Calculations on hole carriers in zinc pyrosulfate in P1̄, #2 with r²SCAN with spin–orbit coupling (remark: The holes are so heavy that they may hop rather than move in bands, which the calculation assumes) yield a Seebeck coefficient at 900 K (doping 1e+18 per cm³) of 808 μV/K, a Seebeck coefficient at 900 K (doping 1e+19 per cm³) of 610 μV/K, a Seebeck coefficient at 900 K (doping 1e+20 per cm³) of 412 μV/K and a Seebeck coefficient at 900 K (doping 1e+21 per cm³) of 212 μV/K. With r2SCAN, we obtain for Ti₃ZrN₄ in Pm3̄m, #221 a superconducting temperature at other mu star (0.10) of 18 K and a superconducting temperature at other mu star (0.16) of 12 K. With r2SCAN, we obtain for the Ge 3d core level of Bi2GeS4 in R-3m (reference: germanium, in space group 227) a binding energy from the valence band top of 29.81 eV, a binding energy shift of 0.45 eV, an initial state part of the shift of 0.09 eV and a screening part of the shift of 0.36 eV. With r²SCAN with spin–orbit coupling, we obtain for electrons in B-V2O5 in C2/c a Seebeck coefficient at 900 K (doping 1e+18 per cm³) of -765 μV/K, a Seebeck coefficient at 900 K (doping 1e+19 per cm³) of -568 μV/K, a Seebeck coefficient at 900 K (doping 1e+20 per cm³) of -370 μV/K and a Seebeck coefficient at 900 K (doping 1e+21 per cm³) of -180 μV/K.